We ran r²SCAN+rVV10 on a Si atom (in Cl3Si; bonded to 3 Cl, and to O of the surface) of reacted SiCl4 (split into Cl3Si (on O) and Cl (on Zn)) on fluorinated wurtzite ZnO(10-10) (F coverage 11.9 nm⁻²) (coverage 0.75 per nm²) (remark: the surface is metastable, as it has a lower form; other products may be lower) and found that its smallest bond length d(Si–Cl) is 2.02 angstrom, its largest bonded Si–Cl distance is 2.05 angstrom, its bond length between adsorbate Si and surface O is 1.61 angstrom and its height above the topmost non-hydrogen atom of the adsorbate-free surface is 0.2 angstrom.
We ran r²SCAN+rVV10 on the band of the C-C stretch of CH bonded to two C and Mo (mixed with the bend of CH bonded to two C and two Mo; the highest in wavenumber of 3 such; 2 modes per cell) at the reacting site after the step aniline → NHPh* + H* (aniline dissociates at a bond to H) on bare Mo(110) (1.1 nm² cell) (remark: such values missed their lab check in r2SCAN+rVV10; the product may have lower forms) and found that its intensity-weighted harmonic frequency ΣI_iω_i/ΣI_i is 1428 cm^-1 and its harmonic vibrational frequency upon H-to-D isotopic substitution is 1378 cm^-1.
When an O atom (bonded to 3 In and 1 Ga at 1.93 to 2.49 Å) in amorphous In-Ga oxide (In:Ga = 2:1) (defect-free, quenched sample 4) is calculated with r²SCAN with semicore states (remark: such values missed their lab check; a learned potential made the glass; the sign means little, as η is near 1), the ¹⁷O quadrupolar coupling constant C_Q is 3.85 MHz.
When silicon cluster Si(SiH3)2(OH)-H: Si-H cleavage by aqueous OH⁻ with N(CH3)4⁺ (3 further explicit waters, etchant at 1 mol/L, its parts already together, associative path) is calculated with PBE0-D3(BJ)/SMD//B3LYP-D4 (remark: this method missed its lab check), the ΔG of the reactant complex vs. separated reactants (25 °C) is -21.4 kJ/mol, the first transition-state free energy with respect to infinitely separated reactants (silicon–oxygen bond formation and hydrogen transfer, 25 °C) is 30.4 kJ/mol, the ΔG(INT1, adduct) at 25 °C relative to separated reactants is 9.2 kJ/mol, the relative Gibbs energy ΔG of INT2 (bond cleaved, incoming group bound to the central atom, 25 °C, separated reactants as zero) is 13.1 kJ/mol and the G_rel of the product complex (25 °C, reference: infinitely separated reactants) is -87.4 kJ/mol.
We ran B2GP-PLYP-D3(BJ)//ωB97X-D3(BJ) on the gas-phase dissociative electron attachment e⁻ + PtCp2 → PtCp + Cp⁻ (remark: not checked against measurements) and found that its thermodynamic threshold (T = 0 K) is 1.89 eV.
When Mn on Sc's site in ScAl (Pm-3m) (rich limits set by the pure elements or spontaneous vacancies, ignoring other compounds) is calculated with optB86b-vdW on r²SCAN geometries (remark: not checked against measurements), the dissolution energy of Mn from bulk Mn (Sc-rich) is 1.14 eV and the dissolution energy of Mn from bulk Mn (Al-rich) is 0.19 eV.
We ran r²SCAN ΔSCF on a Ga atom (neighbours O at 1.87, 1.89 and 1.91 Å; H at 1.52 Å; nearest metal Zn at 2.87 Å; 1.52 Å from the defect) at interstitial H (charge -1; as H on metal; nearest metals Ga at 1.5 Å, Ga at 2.6 Å, Zn at 2.9 Å, Zn at 3.0 Å and Ga at 3.1 Å) in gallium zinc oxide (amorphous, 1 Ga per 2 Zn) (remark: not checked against measurements; a learned potential made the glass; usually not the lowest form at this charge; includes a lasting rearrangement of the glass; without the cell's charged background, about 0.2 eV higher per unit of positive charge) and found that its Ga 2p chemical shift in binding energy, referenced to the average of all Ga sites in the defect-free film is -0.13 eV.
When an O atom (bonded to 3 Ga; 2.59 Å from the defect) at an O vacancy holding one H (charge +1; as H on metal; the missing O was bonded to 2 Ga and 1 Zn; nearest metals Zn at 1.9 Å, Ga at 2.0 Å, Ga at 2.5 Å, Ga at 3.1 Å and Ga at 3.2 Å) in amorphous Ga-Zn oxide (Ga:Zn = 2:1) is calculated with r2SCAN meta-GGA (remark: such values missed their lab check; a learned potential made the glass), the ¹⁷O quadrupolar coupling constant C_Q is 5.66 MHz and the asymmetry parameter η of the electric field gradient tensor is 0.42.
When the band of the O-H stretch of hydrogen-bonded OH bonded to two Zn (one mode per cell) at the reacting site after the step O-HfCl3* + H2O → O-HfCl2(OH)* + HCl (earlier: HfCl4 binds at O-H and loses Cl as HCl) on InGaZnO4 (amorphous, surface OH: 6.9 nm⁻²) (1.2 nm² cell) is calculated with DFT (PBEsol) (remark: such values missed their lab check in r2SCAN+rVV10; one small patch, and a learned potential made the glass; other bonds also changed, which the equation doesn't show; the product may have lower forms), the harmonic wavenumber is 3288 cm^-1.
We ran HISS on a S–vacancy defect pair (SO–VGa) in β-Ga2O3 (on the Ga site with 4 O neighbours at a mean 1.84 Å and the O site with 3 Ga neighbours at a mean 1.87 Å, net spin 1 μB at charge +2 and 0 μB at charge +1, in a metastable form at charge +1) (remark: it has rearranged away from the named sites; one charge is never the lowest (negative U); the same atoms are lower as another defect; the host also self-traps holes; such values missed their lab check) and found that its luminescence band width at 0 K for capture of a hole by the defect with charge +1 is 0.56 eV.
When rock-salt MgO with 2 Zr and 4 Li on Mg sites in a 16-formula-unit supercell (lowest arrangement found, stress-free, space group C2/m, pseudocubic axes a ≤ b ≤ c) is calculated with PBEsol on r²SCAN+rVV10 geometries (remark: not checked against measurements), the average a-axis dynamical effective charge of zirconium is 4.66 e, the mean Zr BEC along b is 4.49 e, the average c-axis Born charge of zirconium is 4.49 e, the average a-axis dynamical effective charge of oxygen is -2.12 e, the mean O BEC along b is -2.10 e and the average c-axis Born charge of oxygen is -2.10 e.
We ran G0W0@ωB97X-D3(BJ)//ωB97X-D3(BJ) on gaseous PtMe (name: methylplatinum) (remark: not checked against measurements) and found that its electron binding energy of occupied level 7, numbered downward from the highest with degenerate levels taken together is 14.1 eV and its electron binding energy of occupied level 8, numbered downward from the highest with degenerate levels taken together is 22.0 eV.
When Cu(hfac)2 adsorbed on Al-terminated θ-CuAl2(001) precovered with 10.9 H per nm² (1.83 nm² cell, hfac: hexafluoroacetylacetonate) is calculated with RPBE//rev-vdW-DF2 (remark: the same calculation in rev-vdW-DF2 missed its lab check on clean surfaces; the surface itself rearranges; the layer rearranges into a higher form than its reference, and a lower one may exist; it may split as it lands), the chemisorption or physisorption energy (negative if bound) is -1.01 eV and the E_ads − E_ads(clean surface), positive if weaker is 2.27 eV.
We ran r²SCAN+rVV10 on a gain peak (mostly the O-H stretch of weakly hydrogen-bonded OH bonded to two Hf; the higher in wavenumber of 2 such) in the infrared difference spectrum (after less before, reacting groups only, field normal to the surface, 20 cm-1 line width) of the step O-H* + (O)2HfCl2* → (O)3HfCl* + HCl (earlier: HfCl4 binds at O-H and loses Cl as HCl, then the grafted group loses Cl as HCl to another O-H; one surface proton had also moved) on hydroxylated m-HfO2(001) surface at a bridging OH coverage of 7.6 nm⁻² (1.1 nm² cell) (remark: not checked against measurements; the product may have lower forms) and found that its gain in integrated IR intensity per cell, taken as that of one line of matching height is 22 km/mol.
We ran LAK with a full core hole on r²SCAN geometries on an O atom (neighbours In at 2.11 Å (which has 5 O), In at 2.25 Å (6 O), In at 2.30 Å (5 O), In at 2.34 Å (6 O); 2.25 Å from the defect) at an O vacancy (charge +2; the missing O was bonded to 4 In; nearest metals In at 2.3 Å, In at 2.7 Å, In at 2.7 Å, In at 2.8 Å and In at 3.4 Å) in indium zinc oxide (amorphous, 5 In per 1 Zn) (1 eV broadening, energy scale calibrated to ZnO's measured peak) (remark: not checked against measurements; a learned potential made the glass) and found that its O K-edge XAS peak cross-section (1st of 2 peaks) is 1.34 Mb and its O K-edge XANES peak height (absolute cross section, 2nd of 2 peaks) is 0.71 Mb.
When [Fe(C2H8N2)2(H2O)2]²⁺(aq) (octahedral, quintet, ligand bound by 4 amine N; ligand, in any protonation state: ethylenediamine) is calculated with ωB97M-V/SMD//B3LYP-D4 with no outer waters, the minimum WBI(Fe–N_amine) is 0.18, the maximal Wiberg bond index from Fe to a ligand amine N atom is 0.20, the lowest Fe–OH2 Wiberg bond index is 0.13 and the maximum Fe–OH₂ Wiberg bond index is 0.14.
We ran r²SCAN-D4//ωB97X-D3(BJ) on the reactant complex of the gas-phase abstraction VCl4 + SiCl3 → VCl3 + SiCl4 (triplet) (remark: not checked against measurements) and found that its relative enthalpy at 298 K (vs. separated reactants) is -7.6 kJ/mol.
When the reaction SiH2Cl2 → SiH2Cl* + Cl* (dissociative adsorption) on bare Cu(110) (1.08 nm² cell) is calculated with r²SCAN+rVV10 (remark: other bonds change too), the change in the product's energy relative to the separated reactants on including ZPE is -0.07 eV.
When the reaction Sc(Me-amd)Cp2* → ScCp2* + Me-amd* on Al/Sc-terminated Al3Sc(111) precovered with 6.9 H per nm² (2.03 nm² cell, Me-amd: N,N'-dimethylacetamidinate) is calculated with harmonic transition-state theory on optB88-vdW//rev-vdW-DF2 (remark: the same calculation in rev-vdW-DF2 missed its lab check on clean surfaces' barriers; the search may have missed a lower arrangement of the layer; only an estimate, as no saddle converged; may be too fast, as any rise to the separated fragments isn't counted; further bonds break past the saddle), the log10 k_fwd (s⁻¹) at 200 °C is -0.7, the log10 k_fwd (s⁻¹) at 300 °C is 1.3 and the log10 k_fwd (s⁻¹) at 400 °C is 2.7.
We ran r²SCAN+rVV10 on the reaction O-WF5* + H2S → O-WF4(SH)* + HF (co-reactant's ligand exchange; following O-H* + WF6 → O-WF5* + HF; the grafted W is bonded to one O of the surface) on SiO2(101) (α-cristobalite, 4.9 single silanols/nm²) (1.63 nm² cell) and found that its position of the slab's highest filled level on the vacuum scale following the reaction and release of any volatile product is -7.80 eV, its E_LUMO of the reacted slab vs. vacuum (any gas-phase product removed) is -5.28 eV and its μ_after − μ_before for the surface in this step (per cell, outward component, without any gaseous product) is -0.15 e Å.
When an O atom (bonded to 2 Ga and 1 Zn; 2.85 Å from the defect) at an O vacancy holding two H (charge 0; as two H on metals; the missing O was bonded to 3 Ga; nearest metals Ga at 1.7 Å, Ga at 1.9 Å, Ga at 2.0 Å, Ga at 3.2 Å and Zn at 3.2 Å) in gallium zinc oxide (amorphous, 5 Ga per 1 Zn) is calculated with HSE06 on r²SCAN geometries (remark: such values missed their lab check; a learned potential made the glass; includes a lasting rearrangement of the glass; the sign means little, as η is near 1), the ¹⁷O quadrupolar coupling constant C_Q is 4.47 MHz.
We ran a mean-field microkinetic model on r²SCAN+rVV10//rev-vdW-DF2 (worse than guessing on published processes) on Ru thermal ALD on Ru(10-11) with Ru(Me-amd)2(CO)2 as the precursor and SiH4 as the co-reactant (doses: 10 Pa for 2 s then 100 Pa for 10 s, with 5 s purges, Me-amd: N,N'-dimethylacetamidinate) (remark: this model missed its lab check; the precursor already loosens a ligand as it lands; the model has no sink for the precursor's carbon, so any that stays limits growth; no growth of Ru, with solid Si favoured; that may be false, as this functional puts deposition too far uphill) and found that its net Ru growth per cycle at 100 °C is 0.00 atoms/nm², its net Ru growth per cycle at 200 °C is 0.00 atoms/nm², its net Ru growth per cycle at 300 °C is 0.00 atoms/nm² and its net Ru growth per cycle at 400 °C is 0.00 atoms/nm².
When the ligand transfer F* + Al(CH3)3 → CH3* + AlF(CH3)2, which hands CH3 to a top Al atom (originally bonded to 2 O and 2 F; already with 2 CH3 in place of as many F) on fluorinated α-Al2O3 (0001) surface with an F coverage of 10.2 nm⁻² (1.37 nm² cell) is calculated with RPBE//r²SCAN+rVV10 (remark: r2SCAN+rVV10 missed its lab check on barriers; a lower path may exist; the barrier may be largely the molecule's release from another site; the starting surface has a lower form), the activation energy Ea, referenced to the adsorbed state is 2.20 eV, the saddle-point energy relative to the separated reactants is 2.21 eV and the ETS − E_products(ads) is 0.21 eV.
We ran PBE0-D3(BJ)//ωB97X-D3(BJ) on the gas-phase reaction Mo(CH2CHCH2)4 + HCOOH → Mo(CH2CHCH2)3(HCOO) + CH3CHCH2 (remark: the same calculation in ωB97M-V missed its lab check on transition metals' reaction enthalpies) and found that its ΔrH(298 K) is -78.7 kJ/mol.